Simulation summary

Formula & Space group & Case & Method & Result & experiment \\
\hline
GdNiSn & #62 & - & r2SCAN meta-GGA & mass density 8.98 g/cm^3; energy relative to competing phases -40 meV per atom; cohesive energy per atom 4.63 eV per atom; Fermi-level density of states 0.57 per eV per atom & - \\
RbAgLa2Se4 & #166 & - & r²SCAN+rVV10 & formation energy -1.8 eV per atom & - \\
BiAsPoS2 & P21/c & - & r²SCAN+rVV10 & formation energy -0.2 eV per atom & - \\
Eu2As2O7 & #12 & - & r2SCAN meta-GGA & mass density 5.34 g/cm^3; cohesive energy per atom 4.92 eV per atom; Fermi-level density of states 0.41 per eV per atom & - \\
Cs2SrI4 & I4/mmm & - & HSE06 hybrid DFT & calculated energy band gap 4.7 eV & - \\
Cs2NaBr3 & #47 & - & r²SCAN+rVV10 & formation energy -1.9 eV per atom & - \\
Cr2S2Cl & #62 & - & r2SCAN meta-GGA & V/N 19 Å^3/atom & - \\
Ca2CdAs2 & #36 & - & r2SCAN meta-GGA & formation energy -1.1 eV per atom & - \\
Nb3Ir & Pm-3n & - & r2SCAN meta-GGA & mass density 11.46 g/cm^3; energy relative to competing phases -115 meV per atom; cohesive energy per atom 7.09 eV per atom; Fermi-level density of states 0.54 per eV per atom & density 11.52 g/cm³ \\
PtSiS & #14 & - & r²SCANh & net spin moment 0.0 μB per atom & - \\
CaPt(CN)2 & #63 & - & DFT (PBE) & mass density 4.49 g/cm^3; energy relative to competing phases 226 meV per atom; cohesive energy per atom 5.98 eV per atom & - \\
BaHfTe3 & #62 & - & r²SCAN+rVV10 & V/N 33 Å^3/atom & - \\
BeHCl & #36 & - & r²SCAN+rVV10 & formation energy -0.9 eV per atom & - \\
Cd2HfF8 & #121 & - & r²SCAN+rVV10 & G 30 GPa; modulus of elasticity in tension 84 GPa & - \\
K3ScBi2 & #72 & - & r2SCAN meta-GGA & V/N 42 Å^3/atom & - \\
Cr2BeP & #11 & ISPIN = 1 & r2SCAN meta-GGA & V/N 10 Å^3/atom & - \\